Simulation summary

Al$_{10}$MgO$_{16}$ (No. 8)
functional: r²SCAN
bulk modulus: 212 GPa

Ba$_{3}$Si$_{2}$As$_{4}$ (No. 15)
functional: r2SCAN+rVV10
energy of the cheapest swap of two unlike atoms: 2.16 eV